DFT results

YbMg2 in P63/mmc; GGA-PBEsol; density of states N(E) averaged over approximately E$_{F}$ ± 0.4 eV: 0.665 states/eV per atom
TiMoTe$_{4}$ in P-3m1, ε$_{biax}$ = -1% in the (0001) plane; rev-vdW-DF2; density of states N(E) averaged over approximately E$_{F}$ ± 0.4 eV: 0.453 states/eV per atom; strain energy per atom: 1.978 meV/atom; ⟨σ$_{∥}$⟩ (tension positive): -1.025 GPa